1. trigonal MgBeSiC2 in P3m1, #156: DFT (r2SCAN) net magnetization 0.00 μ_B/atom
2. monoclinic EuB2O2S2 in C2/c, #15: DFT (r2SCAN) (remark: the magnetic order is undecided) net magnetization 1.00 μ_B/atom
3. tetragonal AgLaOTe in P4/nmm, #129: r2SCAN+rVV10 net magnetization 0.00 μ_B/atom
4. hexagonal La3AgSnS7 in P6_3, #173: r2SCANh net magnetization 0.00 μ_B/atom
5. monoclinic Tl2LaF5 in C2/c, #15: DFT (PBE) net magnetization 0.00 μ_B/atom
6. orthorhombic MnTiI5 in Ama2, #40: r2SCAN+U net magnetization 0.00 μ_B/atom
7. monoclinic Hg2Pt3O8 in C2/m, #12: DFT (r2SCAN) net magnetization 0.00 μ_B/atom
8. orthorhombic TiBeB in Cmcm, #63: DFT (PBE) net magnetization 0.00 μ_B/atom
9. trigonal GeSiH2 in P3m1, #156: DFT (r2SCAN) net magnetization 0.00 μ_B/atom
10. NSe2Br3 in Fmm2: r2SCAN+D4 net magnetization 0.00 μ_B/atom
11. trigonal Li4Co3CrO8 in P3m1, #156: r2SCAN+U net magnetization 0.00 μ_B/atom
12. tetragonal CeRu4B4 in P4_2/n, #86: DFT (r2SCAN) net magnetization 0.00 μ_B/atom